DFT results

At the DFT-r2SCAN level, Ti3Zr2Ge4 (P2_1/c, no. 14) shows a volume of 17.1 Å³ per atom. According to a fit to the RPA's screening (on r²SCAN's bands), ordered Mg0.25Zn0.75Se (P-43m, no. 215) has an inverse range of the screening of 1.19 Å⁻¹.